Computed values

zinc blende magnesium monoxide(110) surface, d_slab = 4.9 Å by HSE06@PBE => calculated energy band gap 4.03 eV [observed: bulk MgO (rock-salt, Fm-3m): band gap 7.8 eV (approximate)]